First-principles data

| Formula | Case | Method | Remark | O 1s core-level binding energy (CLBE, from the surface's pre-adsorption vacuum level, aligned to one measured peak) [eV] | O 1s BE shift from the substrate signal [eV] |
|---|---|---|---|---|---|
| a-SiO2 (4.1 OH/nm²) | surface O atom (bonded to H and Si, and to Ta of the adsorbate; donating an H bond to O; 0.1 Å below the adsorbate-free surface's top heavy atom) beside intact adsorbed TaCl5, surface coverage 0.69 nm⁻² | PBEsol ΔSCF on r2SCAN+rVV10 geometries | its lab check passed, but had no case like this; one small patch, and a learned potential made the glass; the surface is metastable, as it has a lower form | 538.62 | 0.46 |